Computed values

Task: estimate the r2SCAN on HSE06 geometries result for a F–B defect pair (Fᵢ–B_Ge) in zinc-blende SiGe (F4̄3m) (an ordered alloy, charge -1, spin 1/2, about Cs symmetry, nucleus: Si with 4 Ge at 2.38 to 2.40 Å, 5.54 Å from the atom with the most spin, mean of 2 alike) (remark: this charge is never the stable one; probably depends on the cell's size).
Answer: atomic spin population (Voronoi partitioning) 0.022 electrons

Task: estimate the HSE06 hybrid DFT result for a F–Se defect pair (Fᵢ–Se_Si) in diamond cubic silicon (Fd3̄m) (charge 0, spin 1/2, about Cs symmetry, nucleus: Si with 1 F at 1.62 Å and 3 Si at 2.32 to 2.33 Å, 4.44 Å from the atom with the most spin) (remark: probably depends on the cell's size; sensitive to the k-mesh).
Answer: atomic spin population (Voronoi partitioning) 0.018 electrons, atomic s spin population ρs (PAW sphere) 0.002 electrons, l = 1 component of the spin population in the atom's PAW sphere 0.002 electrons and d-orbital spin population in the atom's PAW sphere 0.001 electrons

Q: What does PBEsol on HSE06 geometries give for a Co-for-Ti substitution (Co_Ti) in rutile titanium dioxide (P4₂/mnm) (charge -1, spin 2, about D2h symmetry, nucleus: Ti with 6 O at 1.90 to 1.99 Å, 2.93 Å from the atom with the most spin, mean of 2 alike) (remark: the ground state is unsure)?
A: The atomic spin population (Voronoi partitioning) is 0.003 electrons.

Task: estimate the PBEsol on HSE06 geometries result for a H–La defect pair (Hᵢ–La_Hf) in HZO (HfZrO₄) (Pc) (polar orthorhombic phase, Hf and Zr in alternate (001) planes, charge -1, spin 1/2, about C1 symmetry, nucleus: La with 8 O at 2.23 to 2.96 Å and 1 H at 2.46 Å, part of the defect, 3.43 Å from the atom with the most spin) (remark: this charge is never the stable one).
Answer: atomic spin population (Voronoi partitioning) 0.046 electrons

Task: estimate the PBEsol on HSE06 geometries result for a vanadium-for-Hf substitution in baddeleyite-type hafnium oxide (charge -1, spin 1, about C1 symmetry, nucleus: Hf with 7 O at 2.04 to 2.25 Å, 3.4 Å from the atom with the most spin).
Answer: atomic spin population (Voronoi partitioning) 0.002 electrons

Task: estimate the DD-PBE0 on HSE06 geometries result for a Pd-for-Al substitution (Pd_Al) in wurtzite aluminum nitride (charge 0, spin 3/2, about C3v symmetry, nucleus: Pd with 4 N at 2.08 to 2.10 Å, part of the defect and with the most spin).
Answer: atomic spin population (Voronoi partitioning) 1.422 electrons

Q: What does r2SCAN on HSE06 geometries give for a F–Mg defect pair (Fᵢ–Mg_Si) in 4H-silicon carbide (P6₃mc) (4H polytype, charge +1, spin 1, on the quasi-cubic site of Si, about Cs symmetry, nucleus: F with 1 C at 1.45 Å and 1 Mg at 1.78 Å, part of the defect, 2.53 Å from the atom with the most spin)?
A: The atomic spin population (Voronoi partitioning) is 0.039 electrons.

Task: estimate the PBEsol on HSE06 geometries result for a H–N defect pair (Hᵢ–N_P) in ZB indium phosphide (charge 0, spin 1/2, about C3v symmetry, nucleus: P with 4 In at 2.55 to 2.56 Å, 6.34 Å from the atom with the most spin, mean of 3 alike).
Answer: atomic spin population (Voronoi partitioning) 0.018 electrons

Q: What does HSE06 hybrid DFT give for Sb on Ge's site next to a vacancy of Ge in diamond-cubic Ge (Fd-3m) (at the measured lattice, charge -2, spin 1/2, about Cs symmetry, nucleus: Ge with 4 Ge at 2.45 to 2.46 Å, 4.3 Å from the atom with the most spin, mean of 2 alike) (remark: probably depends on the cell's size)?
A: The atomic spin population (Voronoi partitioning) is 0.017 electrons, the atomic s spin population ρs (PAW sphere) is 0.001 electrons and the l = 1 component of the spin population in the atom's PAW sphere is 0.009 electrons.

Task: estimate the DD-PBE0 on HSE06 geometries result for an O–Zr defect pair (Oᵢ–Zr_Si) in alpha-quartz silica (charge +1, spin 1/2, about C1 symmetry, nucleus: Si with 4 O at 1.60 to 1.64 Å, 3.52 Å from the atom with the most spin).
Answer: atomic spin population (Voronoi partitioning) 0.000 electrons

Q: What does PBEsol on HSE06 geometries give for an Y–Al defect pair (Y_Zr–Al_Zr) in monoclinic zirconia (charge -1, spin 1/2, about C1 symmetry, nucleus: Y with 7 O at 2.16 to 2.57 Å, part of the defect, 2.57 Å from the atom with the most spin) (remark: this charge is never the stable one)?
A: The atomic spin population (Voronoi partitioning) is 0.009 electrons.

Q: What does PBEsol on HSE06 geometries give for a Ga–C defect pair (Ga_As–C_As) in cubic gallium arsenide (charge 0, spin 1/2, about Cs symmetry, nucleus: Ga with 4 As at 2.45 to 2.46 Å, 6.17 Å from the atom with the most spin, mean of 2 alike) (remark: probably depends on the cell's size)?
A: The atomic spin population (Voronoi partitioning) is 0.017 electrons.

Q: What does PBEsol on HSE06 geometries give for Li on Mg's site next to Ti on Mg's site in MgO (Fm-3m) (charge 0, spin 1/2, about Cs symmetry, nucleus: Ti with 6 O at 1.97 to 2.13 Å, part of the defect and with the most spin)?
A: The atomic spin population (Voronoi partitioning) is 0.853 electrons.

Q: What does r2SCAN on HSE06 geometries give for a Si–B defect pair (Si_Hf–B_Si) in hafnon (hafnium silicate) (charge 0, spin 1/2, about C1 symmetry, nucleus: Si with 5 O at 1.68 to 1.86 Å, part of the defect, 1.68 Å from the atom with the most spin) (remark: a lower, rearranged state exists)?
A: The atomic spin population (Voronoi partitioning) is -0.007 electrons.

Q: What does HSE06 hybrid DFT give for Ca on Ga's site next to Mg on Ga's site in wurtzite GaN (P63mc) (charge 0, spin 1, about C1 symmetry, nucleus: Ga with 4 N at 1.92 to 1.95 Å, 1.93 Å from the atom with the most spin)?
A: The atomic spin population (Voronoi partitioning) is -0.007 electrons, the atomic s spin population ρs (PAW sphere) is -0.006 electrons, the l = 1 component of the spin population in the atom's PAW sphere is -0.012 electrons and the d-orbital spin population in the atom's PAW sphere is 0.009 electrons.

Task: estimate the DD-PBE0 on HSE06 geometries result for a Co-for-Ti substitution (Co_Ti) in tetragonal strontium titanate (charge +1, spin 1, about C1 symmetry, nucleus: Co with 6 O at 1.75 to 1.99 Å, part of the defect and with the most spin) (remark: a lower, rearranged state exists; some of the distortion may be the host's own).
Answer: atomic spin population (Voronoi partitioning) 1.552 electrons

Q: What does PBEsol on HSE06 geometries give for Nb on Sn's site next to Zn on Sn's site in rutile SnO2 (P42/mnm) (charge +1, spin 1, about C1 symmetry, nucleus: Sn with 6 O at 2.02 to 2.20 Å, 4.93 Å from the atom with the most spin) (remark: not a gapped ground state in this method)?
A: The atomic spin population (Voronoi partitioning) is -0.006 electrons.